| formula | system | theory | remark | result |
|---|---|---|---|---|
| amorphous Si3N4 with surface densities of 4.3 NH2 and 4.3 NH per nm² | reaction Ru(tmm)(CO)3 → Ru(tmm)(CO)2* + CO (Ru(tmm)(CO)3 = tricarbonyl(trimethylenemethane)ruthenium) at a full inhibitor layer of acetylacetone (enol) (bound by Hacac + NH2* → C5H7O2* + NH3; 3.4 per nm²), less one molecule per cell,, supercell area 1.16 nm², p_gas = 10 Pa | transition-state theory on ωB97M-V//r²SCAN+rVV10 | not checked against measurements; from a constrained structure, not a true saddle; its edge-sharing tetrahedra may be unusually reactive; one patch of a glass that a learned potential made; the slab has a lower form; with estimated vibrations | log10(r_net / s⁻¹) per site at 150 °C, competing reactions neglected -12.6; log10(r_net / s⁻¹) per site at 250 °C, competing reactions neglected -10.2; log10(r_net / s⁻¹) per site at 350 °C, competing reactions neglected -8.6 |
| gas-phase reaction Zr(NMe2)3(SMe) → Zr(NMe2)3 + SMe | - | CCSD(T)//PBE0-D3(BJ) | not checked against measurements | bond strength as the dissociation enthalpy at T = 298 K 371.3 kJ/mol |